Simulation summary

compound; space group; method; remark; m_h* (harmonic average over directions) [mₑ]
B4P2AsSb; Amm2; SCAN+rVV10; -; 0.252
SrCaNH; R3m; r2SCAN; doubtful; 3.574